First-principles data

Compound & Space group & Functional & Electron density-of-states effective mass [m0] & Effective density of states at the conduction band edge at 300 K [cm^-3] & Splitting between the lowest and second-lowest conduction bands [eV] & Effective hole mass [m0] & Hole density-of-states effective mass [m0] & VB effective density of states at 300 K [cm^-3] \\
\hline
Na4In3GaS8 & R-3m & r2SCAN & 0.40 & 6.3e+18 & 0.39 & 0.90 & 5.6 & 3.3e+20 \\